compound, space group, functional, remark, result
AlNi2Ho2, #71, r²SCAN, 4f moments left out, net magnetic moment 0.0 μB per atom
CoMg6O7, #148, "r2SCAN, Reuss's bound at 300 K", -, Reuss bulk modulus at 300 K by r2SCAN 162.0 GPa